Computed values

AuTeCl (space group No. 11) | r2SCAN+D4 | energy of formation -0.34 eV per atom
TiVMo (space group Pnma) | DFT (r2SCAN) | energy of formation -0.04 eV per atom
TiVB (space group No. 189) | DFT (r2SCAN) | energy of formation -0.54 eV per atom
CsSn2IrS6 (space group No. 12) | DFT-PBE | energy of formation -0.69 eV per atom
ScAl(BO3)2 (space group No. 148) | DFT-PBE | energy of formation -2.85 eV per atom
BaHAt (space group No. 166) | r2SCAN+rVV10 | energy of formation -1.13 eV per atom
NiF3 (space group No. 149) | hybrid DFT (HSE06) | energy of formation -1.88 eV per atom
Pd2PtCu (space group P4/nmm) | DFT (r2SCAN) | energy of formation -0.07 eV per atom
KNiInF6 (space group No. 163) | r2SCAN+U | energy of formation -2.72 eV per atom
KSmS2 (space group No. 166) | r2SCAN+rVV10 | energy of formation -2.18 eV per atom
EuSb2O4Br (space group P4/mmm) | DFT (r2SCAN) | energy of formation -1.92 eV per atom
NbBe4Al (space group Cmmm) | DFT (r2SCAN) | energy of formation -0.15 eV per atom